[RPBE] MnPt6Si (P4/mmm, No. 123) (remark: not the ground state): density of states within about 0.4 eV of the Fermi energy = 0.667 states/eV per atom
[r2SCAN] Au5Pd3Sn8 (P-3m1, No. 164), (0001) biaxial strain, ε = -1.5%: density of states within about 0.4 eV of the Fermi energy = 0.338 states/eV per atom, strain-induced change in total energy = 4.105 meV atom⁻¹, direction-averaged in-plane stress σ_ip (positive for tension) = -2.118 GPa
[LDA] VPt2Si3 (Pmc21, No. 26), (001) biaxial strain, ε = +1%: density of states within about 0.4 eV of the Fermi energy = 0.334 states/eV per atom, strain-induced change in total energy = 3.035 meV atom⁻¹, direction-averaged in-plane stress σ_ip (positive for tension) = 3.545 GPa
[PBEsol] WTiRh3Al7 (P312, No. 149): density of states within about 0.4 eV of the Fermi energy = 0.728 states/eV per atom
[GFN1-xTB (tight binding)] W3ZrSe8 (Pmm2, No. 25), uniaxially strained by +0.5% along [001]: density of states within about 0.4 eV of the Fermi energy = 0.314 states/eV per atom, strain-induced change in total energy = 0.172 meV atom⁻¹, uniaxial stress (+ tensile, − compressive) = 0.593 GPa
[WC] MoSiC2 (P3m1): density of states within about 0.4 eV of the Fermi energy = 0.408 states/eV per atom
[PBE] trizinc diantimonide (P42/nmc, No. 137): density of states within about 0.4 eV of the Fermi energy = 0.148 states/eV per atom
[GFN1-xTB (tight binding)] NbW3SSe7 (P3m1), -1% uniaxial strain along [1-100]: density of states within about 0.4 eV of the Fermi energy = 0.299 states/eV per atom, strain-induced change in total energy = 0.850 meV atom⁻¹, uniaxial stress (+ tensile, − compressive) = -1.473 GPa
[PBE] TiVSi2 (Pmm2, No. 25), (010) biaxial strain, ε = +1.2%: density of states within about 0.4 eV of the Fermi energy = 0.711 states/eV per atom, strain-induced change in total energy = 1.709 meV atom⁻¹, direction-averaged in-plane stress σ_ip (positive for tension) = 1.821 GPa
[PBEsol] Nb4AlC3 (P63/mmc, No. 194), uniaxially strained by -0.75% along [1-100]: density of states within about 0.4 eV of the Fermi energy = 0.287 states/eV per atom, strain-induced change in total energy = 0.873 meV atom⁻¹, uniaxial stress (+ tensile, − compressive) = -2.870 GPa
[PBEsol] Hf2TiCrN4 (P2/m, No. 10), (100) biaxial strain, ε = +1.5%: density of states within about 0.4 eV of the Fermi energy = 0.437 states/eV per atom, largest local spin magnetic moment μ_spin = 1.908 μB
[PBEsol] HfZr2N3 (Cmcm), -3% biaxial strain in the (001) plane: density of states within about 0.4 eV of the Fermi energy = 0.287 states/eV per atom, strain-induced change in total energy = 48.90 meV atom⁻¹, direction-averaged in-plane stress σ_ip (positive for tension) = -24.09 GPa